DFT results

MoRh3Pt4 in I4/mmm; LAK; mean atomic volume 15.4 Å³ per atom
Hg8S6TeSe in Pm; GGA-PBEsol; mean atomic volume 27.0 Å³ per atom
Sr2Ca2Sb2Te in I4/mmm; r²SCAN; mean atomic volume 39.0 Å³ per atom
TiReTe4 in Pmmn; rev-vdW-DF2; mean atomic volume 25.4 Å³ per atom